Simulation summary

Within HISS+SOC, the (110) face of La3Zn2Al intermetallic [P4/mmm] (thickness t = 7.8 Å) is found to have a calculated band gap of 0.0 eV.
Within rVV10, a neutral zirconium antisite on the bromine site in Zr2Br3Cl3 [P-62m] (simulation box of 24 atoms) is found to have a density of states within about 0.4 eV of the Fermi level of 0.500 states/eV per atom.
Mn substituting for Cu in Sr3Au4Cu2 [C2/m] (1 in 6) was studied in DFT (r2SCAN), where its density of states within about 0.4 eV of the Fermi level equals 0.409 states/eV per atom, its spin polarisation near the Fermi level equals -6.71 %, its net spin moment of the cell equals 4.421 μB and its largest spin moment on one atom equals 4.316 μB.
SnZr2STe4Se [Cm] was studied in AM05, where its calculated band gap equals 0.0 eV.
Within DFT (r2SCAN), the (100) surface of Mg6AuZn [I4/mmm] (6.8 Å film) is found to have a work function of 3.9 eV.
Within DFT (PBEsol), a neutral Ga vacancy in MgAu8Ga2 [P-1] (33-atom cell) is found to have a density of states within about 0.4 eV of the Fermi level of 0.265 states/eV per atom.
Within DFT (r2SCAN), a germanium substitutional on tin in D019 Ti3Sn [P6_3/mmc] (substituted fraction x = 1/6) is found to have a substitution energy of -0.3 eV.
Within r2SCAN+rVV10, a neutral Al-on-Pd antisite in Sr2PdAl [R3m] (28-atom cell, from the pure elements) (remark: doubtful: it includes the strain energy of another functional's geometry) is found to have a formation energy of 1.1 eV.
YRhBi2 [P4/nmm] was studied in r2SCAN-L, where its density of states within about 0.2 eV of the Fermi level equals 0.699 states/eV per atom.
Within r2SCAN+rVV10, an iron substitutional on copper in stannite CZGeSe (substituted fraction x = 1/8) (remark: doubtful: the moment doesn't fit the electron count, so bands are partly filled on this k-mesh) is found to have a net spin moment of the cell of 3.322 μB and a largest spin moment on one atom of 3.076 μB.
Within r2SCAN+D4, a neutral phosphorus antisite on the arsenic site (site 1 of 4) in Ga7P3As4 [Imm2] (vs. pure elements, 28 atoms/cell) (remark: doubtful: it includes the strain energy of another functional's geometry) is found to have a formation energy of -0.1 eV.
Within r2SCAN+D3(BJ), an atomically thin sheet of Hf2Sn3Se10 (hafnium tin selenide) [C2/m] (2-layer) is found to have a calculated band gap of 0.3 eV.
Within DFT (r2SCAN), a chlorine substitutional on oxygen in titanium(IV) oxide [P3_121] (substituted fraction x = 1/18) (remark: doubtful: it includes the strain energy of another functional's geometry) is found to have a substitution energy of 3.0 eV.
Within MS1, Zr5Pb3P (zirconium lead phosphide) [P6_3/mcm] is found to have a density of states within about 0.4 eV of the Fermi level of 0.526 states/eV per atom.
A boron substitutional on carbon (site 5 of 6) in Ta2TiSi3C6 [P3m1] (substituted fraction x = 1/18) was studied in DFT (PBEsol), where its substitution energy equals 1.3 eV.
Within DFT (PBEsol), Mg substituting for Mo (site 1 of 2) in beta′-MoO3 [P21/c] (1 in 8) (remark: doubtful: the cell isn't fully relaxed) is found to have a substitution energy of 7.3 eV.
Ta substituting for Zr in Zr4NbGa3 [I4/mcm] (12.5% Ta) was studied in DFT (r2SCAN), where its density of states within about 0.4 eV of the Fermi level equals 0.846 states/eV per atom.
Within r2SCAN+D3(BJ)-ATM, LaAsS(010) surface [Pnma] (thickness t = 5.9 Å) is found to have a work function of 4.1 eV.
Within PET-OMat-S (machine-learned potential), Pb5S2Se3 [Immm] is found to have a volume of 29 Å³ per atom.
Within hybrid DFT (HSE06), a (110) film of MgNbCo2 (about 11 Å thick, with Ag for the outermost Mg) is found to have a calculated band gap of 0.0 eV.
Re substituting for Hg in beta-HgS [F-43m] (1 in 16) was studied in DFT (r2SCAN) (remark: doubtful), where its substitution energy equals 1.7 eV.
Within DFT (r2SCAN), RbCl3 [P-1] (remark: doubtful) is found to have an electron effective mass of 0.68 electron masses.
A gallium substitutional on lead (site 1 of 6) in Pb6SSe2Te3 [P3m1] (substituted fraction x = 1/18) was studied in DFT (r2SCAN) (remark: doubtful: a missing or small moment may come from starting with too little spin, or none), where its substitution energy equals 1.3 eV.
HfTaAu intermetallic [P4/nmm] was studied in DFT (PBEsol), where its bulk modulus equals 172 GPa.